First-principles data

We ran RPBE on silicon at the coincidence-lattice interface between the (110) face of Mo and the (0001) face of Ti (one impurity atom per 1.05 nm², near-coincidence match of 15:14 surface cells, in-plane rotation 0.4°, misfit accommodated by straining the titanium 1.4% and -0.6%) (remark: not checked against measurements; an idealized interface, with no sites tried inside the Ti; the partner has distorted) and found that its minimum segregation energy over all sites, relative to a substitutional site in bulk Mo (negative if bound) is -1.13 eV.
When the reaction CH2CNCH2* → CH2N* + CH2C* on Al/Rh-terminated RhAl(110) is calculated with harmonic transition-state theory on RPBE//rev-vdW-DF2, the lg(k_fwd/s⁻¹) at 200 °C is 2.6, the lg(k_fwd/s⁻¹) at 300 °C is 4.6, the lg(k_fwd/s⁻¹) at 400 °C is 5.9 and the base-10 logarithm of the per-site reverse rate constant in s⁻¹ at 300 °C and unit coverages is 3.8.
We ran r²SCAN ΔSCF on r²SCAN+rVV10 geometries on a C atom (bonded to 3 H and Al; one of 2 alike) of intact adsorbed AlMe2Cl on α-cristobalite SiO2(101) with 4.9 Si-CH3 per nm² (coverage 0.61 per nm²) (remark: not checked against measurements) and found that its C 1s binding energy shift relative to C bonded to 3 H and Al in gas-phase AlMe2Cl is -1.90 eV, its initial-state part of the C 1s shift (relative to C bonded to 3 H and Al in gaseous AlMe2Cl) is -1.05 eV and its final-state (screening) part of the C 1s shift (relative to C bonded to 3 H and Al in gaseous AlMe2Cl) is -0.85 eV.
When a free-standing (101) film of 6 cation layers cut from tetragonal (P42/nmc) HfO2 (indexed on a 3.6 × 3.6 × 5.2 Å cell, bare, doped with 1 Mg for Hf and 1 O vacancy per 45 Å² cell, dopants in the outermost cation layer) is calculated with r²SCAN+rVV10 (remark: not checked against measurements; includes the doped film's leaving its phase), the solution energy (taking up rock-salt MgO and giving off monoclinic HfO2) is -0.879 eV per Mg and the doping-induced change in the vacuum level difference (dopant-side surface minus opposite surface) is 2.03 eV.
We ran r²SCAN+rVV10 on the reaction Si-O + HF → Si-F + H-O of one molecule with one Si-O bond in a-SiOCN containing 11 at.% H (Si40O40N18C10H14 cell) (one representative site, d(Si–O) = 1.62 Å, ∠Si–O–Si = 120°, attacked Si bound to 3 O + 1 N, leaving O to 2 Si) (remark: the glass is a bond-switching model; the attacked bond doesn't fully break; a higher saddle may lie on the way) and found that its zero-point energy correction to the transition-state energy relative to the free gas and the empty glass is 0.03 eV.
We ran r²SCAN with semicore states on an In atom (bonded to 5 O at 2.02 to 2.38 Å) in low-density amorphous structure of InGaZnO4 at 5.24 grams per cubic centimetre (undefected host, quenched structure no. 3) (remark: such values missed their lab check, which had only other elements; a learned potential made the glass) and found that its indium-115 quadrupolar coupling C_Q is -390 MHz.
When orthorhombic Pca2₁ HfO2 ((111) film, -3% biaxial strain, homogeneous switching with exchange of the polar and spacer layers) is calculated with PBEsol (remark: not checked against measurements), the barrier height for polarization switching is 42.6 meV per formula unit and the P_s along c (ΔP/2) is 60.0 μC cm⁻².
We ran ωB97M-V//PBE0-D3(BJ) on the gas-phase reaction AsH2(OSiMe3) → AsH + SiMe3(OH) (remark: not checked against measurements; the products need a change of spin) and found that its ΔH^‡(298 K), single step is 215.6 kJ/mol, its Gibbs free energy of activation at 298 K and 1 bar (one step) is 216 kJ/mol, its Gibbs free energy of activation at 500 K and 1 bar (one step) is 216 kJ/mol and its Gibbs free energy of activation at 700 K and 1 bar (one step) is 216 kJ/mol.
When the reaction Mo(C6H6)* + O* → Mo* + cyclo[CH(O)CHCHCHCHCH]* on Mo(110) is calculated with RPBE//rev-vdW-DF2 (remark: only an estimate, as no saddle converged), the activation barrier from reactants adsorbed at infinite separation is 2.04 eV.
When an O atom (of a hydroxyl; neighbours Ga at 1.96 Å (which has 5 O), In at 2.26 Å (6 O); H at 0.993 Å; 0.99 Å from the defect) at interstitial H (charge -1; as a hydroxyl; nearest metals Ga at 2.6 Å, In at 2.7 Å, In at 2.8 Å, In at 2.9 Å and Zn at 2.9 Å) in amorphous InGaZnO_x (In/Ga/Zn molar ratio 1/4/1) is calculated with r²SCAN (remark: not checked against measurements; a learned potential made the glass; metals trap two of the electrons, and in HSE06 such forms are almost never as stable as charge +1; includes a lasting rearrangement of the glass; without the cell's charged background, about 0.2 eV higher per unit of positive charge; with the core hole its sign may differ), the initial-state O 1s core-level shift (CLS) from the mean O binding energy in the defect-free film is -0.39 eV and the initial-state O 1s core-level shift (CLS) from the same atom's binding energy in the pristine structure is 0.55 eV.
We ran r²SCAN on the point defect Pd_{Zn} in zinc oxide (ZnO) (total spin moment of 2 μB in the +2 charge state and 3 μB in the +1 charge state) (remark: a lower electronic state was found; one vibration describes it poorly; one charge would lose its carrier to a band; such barriers missed their lab check, and real ones can be far lower) and found that its classical activation energy for electron capture at charge +2, from the CC diagram is 0.06 eV and its classical barrier for hole capture at charge state +1 (configuration-coordinate diagram) is 0.79 eV.
When gaseous InEt2 (name: diethylindium) is calculated with ωB97M-V//ωB97X-D3(BJ), the energy of the optimised cation relative to the vertically ionised molecule is -1.01 eV and the energy of the relaxed anion relative to the anion at the neutral geometry is -0.36 eV.